{"formula": "selenium–tin neutral-atom pair in isolation", "case": "positive sign corresponds to δ+ on Sn, lowest electronic state obtained", "xc": "scalar-relativistic r²SCAN", "dipole moment at R = 1.3 Å [D]": -0.66, "dipole moment at R = 1.4 Å [D]": -0.57, "dipole moment at R = 1.5 Å [D]": -0.40, "dipole moment at R = 1.6 Å [D]": -0.16, "dipole moment at R = 1.8 Å [D]": 0.53, "dipole moment at R = 2 Å [D]": 1.38}
{"formula": "gaseous AsCl2(NH2)", "xc": "PBE0-D3(BJ)", "electric dipole moment [D]": 2.37, "highest occupied molecular orbital (HOMO) energy [eV]": -8.27, "calculated HOMO–LUMO gap [eV]": 6.77, "zero-point vibrational correction [kJ/mol]": 75.2, "standard molar entropy S°_m(298 K) [J/(mol K)]": 341, "calculated harmonic wavenumber of the strongest IR absorption band [cm^-1]": 580}